Compound; Space group; Theory; Density of states at the Fermi energy [per eV per atom]
B2 RuGa; Pm-3m; DFT (r2SCAN); 0.88
Na3YPa2Te6; C2/m; r2SCAN+rVV10; 0.54
Sr2ZrTaO6; C2/m; DFT (r2SCAN); 0.22
Ca2CuSi3; Fmmm; DFT (r2SCAN); 0.13
Ni3In2Se2; R-3m; DFT (r2SCAN); 0.53
La2MgSi2; P4/mbm; DFT (r2SCAN); 0.37
LaYPdAu; F-43m; DFT (r2SCAN); 0.74
Ru6ZnGa5; Cmmm; DFT (r2SCAN); 0.79
rock-salt europous oxide; -; DFT (r2SCAN); 0.47
YScAsTe; R3m; r2SCAN+rVV10; 0.53
Pa2OsSi2; Immm; DFT (r2SCAN); 1.03
VIr2Pd; Amm2; DFT (r2SCAN); 0.67